HSE06@PBE gives the (110) surface of stishovite (SiO2) [P42/mnm] (5.9 Å film) an ionization potential (IP) of 9.50 eV. In experiments on SiO2 (amorphous), the ionisation energy is 9.4 eV.
HSE06 hybrid DFT gives a (001)-oriented slab of ordered Zr₀.₅Ti₀.₅O₂ (thickness ≈ 8 Å, indexed as {001} in the underlying tetragonal cell, Se substituted for the outermost O) an ionization potential (IP) of 6.73 eV.
GGA-PBEsol predicts that ordered Hg₀.₂₅Mg₀.₇₅S₀.₅Te₀.₅(11-20) surface [P3m1, No. 156] (t_film = 6.5 Å) has an ionization potential (IP) of 5.52 eV.
HSE06 hybrid DFT gives a sheet of Bi2Te3 an ionization potential (IP) of 5.72 eV.